Crystal, System, Method, Remark, Result
BP (110)/Cu (001) interface, -, r²SCAN+rVV10, this method failed its lab check, separation work 2.48 J m-2; work of adhesion (limited to the metal's work of cohesion) 2.48 J m-2; contact angle 77 °
P42/mnm MgTa2O6(101) on P2/c InNbO4(010), -, r²SCAN+rVV10, -, ideal work of separation (W_sep) 1.08 J m-2; shortest interatomic distance across the interface 1.98 angstrom; interfacial dipole shift -0.57 eV
"crystalline Re3Mg/a-HfO2 stack, with 2 O/nm² at the interface", -, DFT (r2SCAN), a learned potential made the glass; this method failed its lab check, effective work function 4.137 eV
Bi in place of Si at the interface of NiSi2(001) on Si(001), 0.84×10¹⁴ per cm², DFT (r2SCAN), the Fermi level reaches a band edge; an idealized interface; this method failed its lab check, change in n-type Schottky barrier height (doped − undoped) -0.22 eV